## HfZrO4 (P-1), Mn on Zr's site, an ordered alloy
r2SCAN meta-GGA results
shortest Mn–O separation, defect charge +1: 1.85 Å
displacement of Mn from the lattice site in charge state +1: 0.33 Å